Calculated properties

crystal, space group, functional, hole eff. mass (ab plane) [m_e], mh* along c [m_e]
CoMn3O8, R-3m, r2SCAN+U+rVV10, 2.9, 10